{"compound": "Cs2PdO2", "space_group": "Cmc21", "method": "r2SCAN", "energy of formation [eV/atom]": -1.04}